First-principles data

- CdSnMoO6 (P312, No. 149): PET-OMat-S (machine-learned potential) elastic constant C44 23.74 GPa, Poisson's ratio (Hill average) 0.342, longitudinal speed of sound in a polycrystal 5.099 km/s, transverse speed of sound in a polycrystal 2.501 km/s, elastic Debye temperature 352.9 K
- ordered Mg0.5Hg0.5SiS3 (R3, No. 146): MACE-MPA-0 (machine-learned potential) elastic constant C44 15.73 GPa, highest zone-centre vibration of the computed cell 419.5 cm⁻¹, Poisson's ratio (Hill average) 0.306, longitudinal speed of sound in a polycrystal 5.120 km/s, transverse speed of sound in a polycrystal 2.706 km/s, elastic Debye temperature 335.7 K